First-principles data

1. gas-phase ion-pair formation e⁻ + FeCpEt(CO) → FeCp(CO)⁺ + C2H5⁻ + e⁻: r2SCAN-D4//ωB97X-D3(BJ) (remark: not checked against measurements; a ground state's spin is unsure) thermochemical threshold energy at 0 K 9.79 eV
2. formation of SiI* and an adsorbed iodine atom from SiI2* on silicon-terminated C49-type TiSi2(021) (Miller indices for a < c < b): RPBE//rev-vdW-DF2 (remark: the saddle has no imaginary mode on a rigid slab) energy of the transition state relative to the gas-phase reactant -1.29 eV
3. 4H-silicon carbide, boron substituting for carbon, in its lowest form at each charge: DD-r2SCAN (remark: not checked against measurements) transition level above valence band (+1/0) 0.32 eV, pressure coefficient of the transition level's height above the valence band (+1/0) 1 meV/GPa, pressure coefficient of the transition level's depth below the conduction band (+1/0) 2 meV/GPa
4. F in an interstitial site of the Σ3 (111)[1-10] symmetrical tilt boundary in CsCl-structured RuAl, most stable site, one solute atom per 0.62 nm²: DFT (r2SCAN) shortest F-Al distance from the solute 1.99 Å, shortest F-Ru distance from the solute 2.74 Å, Bader charge of the F solute -0.97 e, Voronoi volume of the F solute 11.3 Å³
5. Si0.5Ge0.5(100)-(2×1) with the dangling bond of each dimer atom saturated by one Cl, SiHCl3 adsorbed, 1.22 nm² cell, gas at 10 Pa: transition-state theory on rev-vdW-DF2//r2SCAN+rVV10 (remark: not checked against measurements; one random arrangement of the alloy) log10 of the equilibrium fractional coverage by the intact molecule, ignoring reactions (250 °C) -10.3
6. reaction HfF3⁺(g) → HfF2⁺(g) + F(g): ωB97M-V//ωB97X-D3(BJ) (remark: not checked against measurements) dissociation energy at 0 K 6.36 eV
7. gas-phase reaction between Ti(CH3)Cl3 and atomic H yielding Ti(CH3)Cl2 and HCl by abstraction: ωB97X-D3(BJ) reaction entropy at 298 K and 1 bar 61.7 J/(mol K), zero-point contribution to the reaction enthalpy 9.9 kJ/mol
8. a shorted capacitor of wurtzite Al0.67Sc0.33N (0001) between Si-ended NiSi2(111) electrodes, 8 cation planes thick, ordered alloy with zigzag chains of the rarer cation, fluorite-type NiSi2 strained to fit the film, abrupt single-domain model, polarized from bottom to top, with one N moved from the film's outermost layer into the electrode at the top interface, one per 83 Å², neutral cell, planes counted from the interface that the polarization points away from: r2SCAN+rVV10 (remark: not checked against measurements) mean cation Bader charge in cation plane 7 2.22 e, mean cation Bader charge in cation plane 8 2.08 e
9. Zr(NH2) + F channel of gas-phase ZrF(NH2) dissociation: B2GP-PLYP-D3(BJ)//ωB97X-D3(BJ) (remark: not checked against measurements; a ground state's spin is unsure; spin-contaminated) bond dissociation energy at 0 K 6.67 eV
10. α-cristobalite SiO2(101) with 4.9 single silanols per nm², Hf atom (in ClH2HfO2; bonded to 2 O and Cl, and to 2 O of the surface) of the adsorbed product of the step O-HfCl2(OH)* + H2O → O-HfCl(OH)2* + HCl (earlier: HfCl4 binds at O-H and loses Cl as HCl, then H2O replaces the grafted group's Cl with OH, releasing HCl), coverage 0.61 per nm²: r2SCAN ΔSCF on r2SCAN+rVV10 geometries (remark: its lab check passed, but had no case like this; its calibration, in a metal, may not carry over; the product may have lower forms; less sure for a transition metal in a compound) core-level Hf 4f7/2 binding energy (from the vacuum level of the adsorbate-free surface, calibrated to one measured line) 23.12 eV
11. HfC (hafnium carbide) (Fm-3m, no. 225), copper substituting for hafnium: RPBE on r2SCAN geometries (remark: not checked against measurements) solution energy (against bulk Cu and bulk Hf) 6.81 eV
12. amorphous Si3N4 with surface densities of 4.3 NH2 and 4.3 NH per nm², reaction N-H* + Ru(EtCp)2 → N-Ru(EtCp)* + EtCpH (Ru(EtCp)2 = bis(ethylcyclopentadienyl)ruthenium) at a full inhibitor layer of dichlorodimethylsilane (bound by SiMe2Cl2 + H* → SiC2H6Cl* + HCl; 2.6 per nm²), less one molecule per cell,, 1.16 nm² cell: r2SCAN+rVV10 (remark: one patch of a glass that a learned potential made; the slab has a lower form) Bader charge of the reacting N atom at the transition state -1.57 e, Bader charge of the reacting H atom at the transition state 0.33 e, Bader charge of the reacting Ru atom at the transition state 0.78 e, Bader charge of the reacting C atom at the transition state -0.15 e
13. substrate-free HfO2 film with a thickness of 8 cation layers, cut parallel to the (011) plane of the polar Pca21 crystal, polar axis c, with 1 H2O taken up on each face and 1 × (H⁺ taken off on the positive face and H⁺ added on the negative face) per 37 Å² cell: r2SCAN+rVV10 (remark: not checked against measurements; sensitive to the arrangement of H; the k-mesh can miss a band edge) ionisation energy (polarization's positive face) 6.96 eV, ionisation energy (polarization's negative face) 6.61 eV, electron affinity (polarization's positive face) 2.63 eV, electron affinity (polarization's negative face) 2.28 eV, calculated band gap (counting any surface states) 4.33 eV
14. the gas-phase dissociative electron attachment e⁻ + NbF3 → NbF2⁻ + F: ωB97M-V//ωB97X-D3(BJ) (remark: not checked against measurements; a ground state's spin is unsure) thermochemical threshold energy at 0 K 4.61 eV
15. Σ5 (310)[001] symmetric tilt CSL boundary in L1₂ Al3Sc with Sc substituted by Ru, substituting on the most compressed Sc site, one solute atom per 1.06 nm²: DFT (r2SCAN) (remark: not checked against measurements) segregation energy from a substitutional site in bulk Al3Sc (negative if bound) -0.17 eV
16. diamond cubic Si (Fd-3m), Al on Si's site next to Au on Si's site, net spin 1 μB at charge -1 and 0 μB at charge -2: HISS (remark: such values missed their lab check) emission width at 0 K (hole capture at charge -2) 0.12 eV